First-principles data

[HSE06 with spin–orbit coupling] AlPO4 (I-4), electrons: peak relaxation-time-normalized power factor at 300 K = 3.1 ×10¹⁰ W/(m K² s), peak relaxation-time-normalized power factor at 600 K = 8.8 ×10¹⁰ W/(m K² s), peak relaxation-time-normalized power factor at 900 K = 16 ×10¹⁰ W/(m K² s)